| Formula | Symmetry | System | Theory | Remark | Electron effective mass [electron masses] | experiment |
|---|---|---|---|---|---|---|
| YInGa₄Al₂N₈ | Pm | under uniaxial strain of -1.2% in the [100] direction | GGA-PBEsol | - | 0.19 | - |
| 21R-SiC | R3m | -0.8% isotropic strain within the (0001) plane | vdW-DF-C09 | - | 0.51 | unstrained SiC (alpha, wurtzite, P63mc): electron mass = 0.6 m_e (300 K) |
| Mg2ZnO3 | I4/mmm | +1.6% biaxial strain in the (001) plane, other dimensions held | optB88-vdW | - | 0.28 | - |
| ordered GeS₀.₅Se₀.₅ | R3̄m | - | TASK | doubtful: the gap is so narrow that the bands may be inverted | 0.12 | - |
| SrZrO₃ | Pm3̄m | lattice parameters set to SrTiO₃ values | GGA-PBEsol | - | 0.42 | - |
| Zn₂AsI | R3m | - | r2SCAN+D3(BJ) | - | 0.15 | - |
| MgZn₃SnO₆ | R3m | - | GGA-PBEsol | doubtful: the gap is so narrow that the bands may be inverted | 0.13 | - |
| OsSbS | P2₁/c | under uniaxial strain of +1.5% in the [100] direction | DFT-LDA | doubtful | 0.76 | - |
| PbZn₂SeTe₂ | Cm | - | r²SCAN | - | 0.44 | - |
| In2GaAlS6 | Cm | - | DFT-LDA | - | 0.17 | - |
| LaLuAl2O6 | Pmma | -1.2% biaxial strain in the (010) plane | GGA-PBE | - | 0.79 | - |
| Sc₂Y₂AlN₅ | R3m | - | r2SCAN+rVV10 | - | 0.26 | - |
| GaAlNP | Cm | -3% (010) biaxial strain, out-of-plane dimension fixed | GGA-PBEsol | - | 0.20 | - |
| PbAl₂HfO₆ | R32 | - | r²SCAN | - | 0.92 | - |
| MgSiO3 | C2/m | +1.5% uniaxial strain along [010] | GGA-PBEsol | - | 0.42 | - |
| Ge₃SSe₂ | I4/mmm | - | optB88-vdW | doubtful: the gap is so narrow that the bands may be inverted | 0.12 | - |